Simulation summary

A random alloy of Ni0.746Al0.254 (space group Fm-3m) was studied in r2SCAN meta-GGA, where its mean nearest neighbour distances (Ni–Ni) equals 2.50 Å, its mean nearest neighbour distances (Ni–Al) equals 2.49 Å and its mean nearest neighbour distances (Al–Al) equals 2.68 Å.
A random alloy of AlSb0.745As0.255 (space group F-43m) was studied in r²SCAN+rVV10, where its mean nearest neighbour distances (Al–Sb) equals 2.65 Å and its mean nearest neighbour distances (Al–As) equals 2.50 Å.
Within r2SCAN meta-GGA, a random alloy of CoGa₀.₂₆₇Al₀.₇₃₃ (space group Pm3̄m) is found to have a mean nearest neighbour distances (Co–Al) of 2.46 Å and a mean nearest neighbour distances (Co–Ga) of 2.46 Å.
Within r2SCAN meta-GGA, a random alloy of LaAl₀.₁₂₅Cu₀.₈₇₅O₃ (space group R3̄c) is found to have a mean nearest neighbour distances (Cu–O) of 1.95 Å and a mean nearest neighbour distances (Al–O) of 1.91 Å.